First-principles data

rev-vdW-DF2 gives Cr2AlInSe6 in Cm (spins alternating (001) planes) a highest spin magnetic moment among all atomic sites of 2.945 μB and a ΔE vs. ferromagnetic start of 0.09 meV per Cr atom.
N12 predicts that ZnTi2Te4 in C2/m has a density of states N(E) averaged over approximately EF ± 0.2 eV of 0.741 states/eV per atom.
r2SCAN+rVV10 gives C₄H₁₆B₅NO₁₁ in P1 (+1.5% biaxial strain in the (001) plane) (remark: doubtful: the cell isn't fully relaxed) a theoretical smallest valence-to-conduction band gap at the same k-point of 5.984 eV.
r2SCAN+D3(BJ) gives C₆H₈B₂O₄ in P1̄ (+2.4% biaxial strain in the (010) plane) a CBM effective mass of 1.29 m_0.